Crystal, Case, Method, Remark, Result
SiH3N(CH3)2 adsorbed on Co/Si-terminated CoSi(100) precovered with 3.4 CO per nm², 1.17 nm² cell, rev-vdW-DF2, an adsorbed state may be short-lived; it may split as it lands, "shortest N-Si distance (adsorbate N, surface Si) 1.99 angstrom; shortest Si-Co distance (adsorbate Si, surface Co) 2.22 angstrom; d_min(Si_ads-Si_surf) 2.86 angstrom; shortest H-Co distance (adsorbate H, surface Co) 1.50 angstrom; d_max(C-N) within the adsorbate 1.49 angstrom; d(N–Si) in the adsorbate 1.88 angstrom"
SiH₃N(CH₃)₂ adsorbed on Si-terminated NbSi₂(101̄2) with 13.7 × 10¹⁴ atoms/cm² of predeposited Si, periodic surface cell of 1.53 square nanometres, rev-vdW-DF2, the surface itself rearranges; the layer has a lower arrangement that the search missed, "shortest N-Si distance (adsorbate N, surface Si) 2.02 angstrom; d(C–N) in the adsorbate 1.50 angstrom; d(N–Si) in the adsorbate 1.84 angstrom; d_max(Si-H) within the adsorbate 1.49 angstrom"